TiRhPtZn intermetallic (F4̄3m, #216) / DFT (r2SCAN) / unscreened plasma energy of free electrons: 4.43 eV / lowest plasmon: 12.80 eV / sunlight absorbed by an opaque piece: 48 % / daylight through a 10 nm film: 28 % / mean interband ε2 from 800 to 2500 nm: 26
Y₄Mg₃Pd intermetallic (P4/mmm, #123) / DFT (r2SCAN) / unscreened plasma energy of free electrons: 3.06 eV / least unscreened plasma energy over polarisations: 2.89 eV / lowest plasmon: 11.33 eV / plasmonic quality −ε1/ε2 at 633 nm: 0.22 / sunlight absorbed by an opaque piece: 42 % / daylight through a 10 nm film: 34 %
Ba₂AgAu₂ intermetallic (C2/m, #12) / DFT (r2SCAN) / unscreened plasma energy of free electrons: 2.82 eV / least unscreened plasma energy over polarisations: 2.40 eV / lowest plasmon: 7.34 eV / plasmonic quality −ε1/ε2 at 633 nm: 0.45 / sunlight absorbed by an opaque piece: 46 % / daylight through a 10 nm film: 44 %
Y2Ir3ZnGa4 (P-4m2) / DFT (r2SCAN) / unscreened plasma energy of free electrons: 4.44 eV / least unscreened plasma energy over polarisations: 2.46 eV / lowest plasmon: 15.02 eV / plasmonic quality −ε1/ε2 at 633 nm: 0.45 / sunlight absorbed by an opaque piece: 37 % / daylight through a 10 nm film: 32 %
CaPd4In2Ga (R-3m) / DFT (r2SCAN) / unscreened plasma energy of free electrons: 5.93 eV / least unscreened plasma energy over polarisations: 4.80 eV / lowest plasmon: 12.10 eV / plasmonic quality −ε1/ε2 at 633 nm: 0.92 / sunlight absorbed by an opaque piece: 31 % / daylight through a 10 nm film: 47 %
Mg2NiGe2 (C2/m) / DFT (r2SCAN) / unscreened plasma energy of free electrons: 4.77 eV / least unscreened plasma energy over polarisations: 3.68 eV / lowest plasmon: 15.78 eV / sunlight absorbed by an opaque piece: 44 % / daylight through a 10 nm film: 23 % / width of hyperbolic range: 0.00 eV
iridium iron silicide Ir₂FeSi (P4/mmm, #123) / DFT (r2SCAN) / unscreened plasma energy of free electrons: 4.98 eV / least unscreened plasma energy over polarisations: 2.07 eV / sunlight absorbed by an opaque piece: 42 % / daylight through a 10 nm film: 24 % / width of hyperbolic range: 0.41 eV / mean interband ε2 from 800 to 2500 nm: 33
Y2Ni3PdSi4 (P-4m2) / DFT (r2SCAN) / unscreened plasma energy of free electrons: 4.94 eV / least unscreened plasma energy over polarisations: 4.18 eV / lowest plasmon: 17.38 eV / plasmonic quality −ε1/ε2 at 633 nm: 0.14 / sunlight absorbed by an opaque piece: 43 % / daylight through a 10 nm film: 35 %
Hf2Rh6B (Fm-3m) / DFT (r2SCAN) / unscreened plasma energy of free electrons: 4.72 eV / lowest plasmon: 12.24 eV / sunlight absorbed by an opaque piece: 46 % / daylight through a 10 nm film: 22 % / mean interband ε2 from 800 to 2500 nm: 27
Mg₈AuSn₂ intermetallic (Immm, #71) / DFT (r2SCAN) / unscreened plasma energy of free electrons: 4.29 eV / least unscreened plasma energy over polarisations: 3.79 eV / lowest plasmon: 11.76 eV / plasmonic quality −ε1/ε2 at 633 nm: 0.29 / sunlight absorbed by an opaque piece: 31 % / daylight through a 10 nm film: 9 %
CaScAl4 (F-43m) / DFT (r2SCAN) / unscreened plasma energy of free electrons: 4.52 eV / lowest plasmon: 14.11 eV / sunlight absorbed by an opaque piece: 39 % / daylight through a 10 nm film: 14 % / mean interband ε2 from 800 to 2500 nm: 33
NdRhSn intermetallic (P6̄2m, #189) / DFT (r2SCAN) / unscreened plasma energy of free electrons: 2.95 eV / least unscreened plasma energy over polarisations: 2.70 eV / lowest plasmon: 14.27 eV / sunlight absorbed by an opaque piece: 48 % / daylight through a 10 nm film: 20 % / width of hyperbolic range: 0.00 eV